crystal & system & theory & remark & ⁶⁹Ga isotropic hyperfine coupling [MHz] & b(⁶⁹Ga) (axial hf term, A∥ = a + 2b) [MHz] \\
\hline
monoclinic gallium oxide & Te replacing O (Te_O), charge +1, spin 1/2, on the O site with 3 Ga at a mean 1.91 Å, about Cs symmetry, nucleus: Ga with 3 O at 1.82 to 1.83 Å and 1 Te at 2.51 Å, 2.51 Å from the atom with the most spin & DD-PBE0 on HSE06 geometries & this charge is never the stable one; the isotropic part lacks core polarization & -29.4 & -0.68 \\